Task: estimate the G0W0@r²SCAN result for hexagonal InAlO3 (indium aluminum oxide) in P6_3/mmc, #194 (start: r²SCAN, carriers: electrons).
Answer: G0W0 electron effective mass along the lightest direction 0.28 m₀, G0W0 electron effective mass along the heaviest direction 0.29 m₀, assured electron density-of-states effective mass (G0W0) 0.28 m₀, G0W0 Fermi surface complexity factor for electrons 1 and assured electron complexity factor (G0W0) 1